Calculated properties

formula; space group; system; method; remark; result
monoclinic WO3; P21/c; +3% shear strain between [010] and [001]; MACE-MPA-0 (machine-learned potential); doubtful; "strain energy 1.853 meV atom⁻¹; τ_shear 1.529 GPa"
triclinic C4H6Cl10Ge4; P-1, triclinic; -1% strain applied along the [010] axis; r2SCAN+D3(BJ); -; "strain energy 0.038 meV atom⁻¹; longitudinal stress in uniaxial tension (+) or compression (−) -0.096 GPa"
M'-LuTaO4; P2/c; +1% biaxial strain in the (100) plane; PET-MAD-S 1.6 (machine-learned potential); -; "strain energy 1.752 meV atom⁻¹; mean in-plane stress σ_∥ (positive = tensile) 2.401 GPa"
hexagonal FeCo3Ni3; P63/m, hexagonal; -3.6% biaxial strain in (0001), no Poisson relaxation; EAM (force field); -; "strain energy 42.64 meV atom⁻¹; mean in-plane stress σ_∥ (positive = tensile) -18.91 GPa"
cubic Si3As4; P-43m, cubic; -4.5% strain applied along the [111] axis; PBEsol; -; "strain energy 17.40 meV atom⁻¹; longitudinal stress in uniaxial tension (+) or compression (−) -5.806 GPa"
rhombohedral AsP3; R3m, rhombohedral; -0.75% (0001) biaxial strain; r2SCAN+D3(BJ); doubtful; strain energy -3.227 meV atom⁻¹
rhombohedral La4Ti3O12; R-3, rhombohedral; +1.6% (0001) biaxial strain; PET-OMat-S (machine-learned potential); -; "strain energy 6.343 meV atom⁻¹; mean in-plane stress σ_∥ (positive = tensile) 4.985 GPa"
cubic IrSn2; Fm-3m, cubic; +1.6% (001) biaxial strain; PET-MAD-S 1.6 (machine-learned potential); -; "strain energy 5.020 meV atom⁻¹; mean in-plane stress σ_∥ (positive = tensile) 2.338 GPa"